Computed values

Sr<sub>3</sub>Zn<sub>8</sub>In<sub>3</sub> (Immm, #71) by r²SCAN => shortest Zn–Zn bond length 2.62 angstrom, shortest Zn–In distance 2.73 angstrom, shortest Sr–Zn distance 3.21 angstrom
TaRh<sub>4</sub>Pt<sub>2</sub> (P1, #1) by r²SCAN => shortest Ta–Rh distance 2.66 angstrom, shortest Rh–Pt distance 2.67 angstrom, shortest Rh–Rh bond length 2.67 angstrom
Y3RhCu2 (P4/mmm) by r²SCAN => shortest Y–Rh distance 2.96 angstrom, shortest Y–Cu distance 3.00 angstrom
LaNi4Zn (F-43m) by r²SCAN => shortest Ni–Ni bond length 2.43 angstrom, shortest Ni–Zn distance 2.90 angstrom, shortest La–Ni distance 2.91 angstrom
BaPd<sub>5</sub>Ga<sub>2</sub> (Immm, #71) by r²SCAN => shortest Pd–Ga distance 2.41 angstrom, shortest Ba–Pd distance 3.36 angstrom
Sr2FeSnO6 (Fm-3m) by r2SCAN+U => shortest Fe–O distance 1.93 angstrom, shortest Sn–O distance 2.03 angstrom, shortest Sr–O distance 2.80 angstrom
LiPbVCl<sub>6</sub> (P312, #149) by r2SCAN+U => shortest V–Cl distance 2.40 angstrom, shortest Li–Cl distance 2.54 angstrom, shortest Pb–Cl distance 2.90 angstrom
BiMgSc<sub>2</sub>O<sub>6</sub> (R3, #146) by r²SCAN => shortest Sc–O distance 2.07 angstrom, shortest Mg–O distance 2.11 angstrom, shortest Bi–O distance 2.21 angstrom
Na<sub>2</sub>HfBr<sub>6</sub> (P-31m, #162) by r2SCAN+rVV10 => shortest Hf–Br distance 2.62 angstrom, shortest Na–Br distance 2.91 angstrom
Y6Sc2Mg (P42/mnm) by r²SCAN => shortest Y–Mg distance 3.25 angstrom, shortest Y–Sc distance 3.31 angstrom
Nb<sub>4</sub>ZnGa (P4/mcc, #124) by r²SCAN => shortest Ga–Ga bond length 2.58 angstrom, shortest Zn–Zn bond length 2.58 angstrom, shortest Nb–Zn distance 2.69 angstrom
Zr<sub>2</sub>MoRu<sub>5</sub>B<sub>2</sub> (P4/mbm, #127) by r²SCAN => shortest Ru–B distance 2.22 angstrom, shortest Mo–Ru distance 2.64 angstrom, shortest Zr–B distance 2.70 angstrom